crystal & symmetry & system & theory & remark & result \\
\hline
amorphous In2O3 & - & In atom (bonded to 5 O; to 6 O without the defect; 3.99 Å from the defect) at an O vacancy (charge +2; the missing O was bonded to 3 In; nearest metals In at 2.1 Å, In at 2.5 Å, In at 3.3 Å, In at 3.4 Å and In at 3.5 Å) & HSE06 on r2SCAN geometries & such values missed their lab check, which had only other elements; a learned potential made the glass; includes a lasting rearrangement of the glass & C_Q(¹¹⁵In) 102 MHz \\
Cu_3 on clean rutile TiO₂(110) & - & energetically preferred 3D or upright adsorption geometry & r2SCAN+rVV10 & depends on the slab's thickness & min. d(Cu–Cu), intracluster 2.27 angstrom; nearest-neighbour distance to surface O 2.01 angstrom; Σq_Bader over the cluster atoms 0.87 e; net spin magnetization of the cluster by Hirshfeld partitioning 0.0 μ_B; adhesion energy relative to the free cluster frozen in its supported geometry (positive = bound) 3.94 eV \\
amorphous SiO2 & - & reaction Si-O + HBr → Si-Br + H-O of one molecule with one Si-O bond, at one 1.63 Å bond picked for a low transition state, with the attacked Si bonded to 4 O, and the leaving O to 2 Si at an angle of 122° to the bond & PBE0-D3(BJ) on r2SCAN+rVV10 geometries & the same calculation in r2SCAN+rVV10 missed its lab check on reaction energies; a learned potential made the glass & reaction energy relative to the gas-phase molecule and the pristine glass (negative = exothermic) 0.44 eV \\
Te–Te pair (neutral atoms, isolated) & - & collision: head-on, energy: CM frame, electronic state: lowest found & scalar-relativistic PBE0 & not checked against measurements & closest-approach distance at 1 eV 2.051 angstrom; closest-approach distance at 3 eV 1.974 angstrom; closest-approach distance at 10 eV 1.810 angstrom; closest-approach distance at 30 eV 1.581 angstrom; closest-approach distance at 100 eV 1.277 angstrom; closest-approach distance at 300 eV 1.012 angstrom \\
H₃O⁺-assisted cleavage of the Ge–O bond by HF in water for the GeCl₃-OGeH₃ cluster model of GeO₂ & - & with 3 extra water molecules treated explicitly, 1 mol L⁻¹ preassembled etchant, via an associative pathway & r2SCAN-D4/SMD//B3LYP-D4 & this method missed its lab check & Gibbs free energy of TS4 (Ge–O cleavage and H transfer) relative to the separated reactants at 25 °C 42.3 kJ/mol; G_rel of the product complex (25 °C, reference: infinitely separated reactants) 33.8 kJ/mol \\
amorphous ternary oxide containing indium and zinc in a mole ratio of 1 to 1 & - & Zn atom (bonded to 3 O; to 4 O without the defect; 3.11 Å from the defect) at interstitial H (charge -1; as a hydroxyl; nearest metals In at 2.6 Å, In at 2.7 Å, In at 2.7 Å, Zn at 2.9 Å and Zn at 3.1 Å) & r2SCAN meta-GGA & such values missed their lab check; a learned potential made the glass; metals trap two of the electrons, and in HSE06 such forms are almost never as stable as charge +1; includes a lasting rearrangement of the glass & ⁶⁷Zn quadrupole coupling constant (C_Q) 21.1 MHz; η (EFG) 0.18 \\
In-Ga-Zn oxide (amorphous, 5:1:3 metal atomic ratio) & - & O atom (bonded to 3 In at 2.06 to 2.13 Å), melt-quench model no. 3, without defects & r2SCAN with semicore states & such values missed their lab check; a learned potential made the glass & electric quadrupole coupling constant C_Q of the O-17 nucleus 4.91 MHz \\
Mn at the bcc Mo Σ5 (310)[001] symmetric tilt GB & - & most stable solute configuration, Γ = 1/0.78 atoms/nm² & r2SCAN meta-GGA & - & minimum Mn-Mo distance from the solute 2.52 angstrom; Bader charge of the manganese solute 0.16 e; m_Hirshfeld of the Mn solute 3.21 μ_B; Voronoi volume VV of solute Mn 16.3 Å^3 \\
reaction [TeO(OH)₅]⁻ + HF ⇌ [TeOF(OH)₄]⁻ + H₂O in aqueous solution & - & - & ωB97M-V/SMD//B3LYP-D4 with 12 explicit outer waters plus a DLPNO-CCSD(T) correction found without them & not checked against measurements, and ωB97M-V/SMD's mean absolute error on binding constants is 1.8 log units & log10(Keq) at T = 25 °C 1.3 \\
monoclinic hafnium oxide & - & Vac_O-Si_Hf complex, charge +1, spin 1/2, on the O site with 3 Hf at a mean 2.08 Å, about C1 symmetry, nucleus: Hf with 6 O at 2.02 to 2.24 Å, with the most spin & HSE06 hybrid DFT & this charge is never the stable one & Voronoi spin population of the atom 0.319 electrons; Ns↑ − Ns↓ in the atom's PAW sphere 0.007 electrons; p-orbital spin population in the atom's PAW sphere 0.010 electrons; atomic d spin population ρd (PAW sphere) 0.131 electrons \\
180° (10-10) wall in R3c-structured LiTaO₃ & - & X-wall, -2% biaxial strain in the basal plane & r2SCAN+rVV10 & - & wall thickness 2ξ for a tanh profile 1.9 angstrom \\
iridium monosilicide & #62 & C bound to the Si vacancy, C coordinated by 4 Ir, vacancy formation energy included, C from CH₄ releasing H₂, removed Si referenced to elemental Si & RPBE on rescaled r2SCAN geometries & not checked against measurements & solution energy without ZPE correction 5.34 eV; solution energy including r2SCAN zero-point energy 4.78 eV \\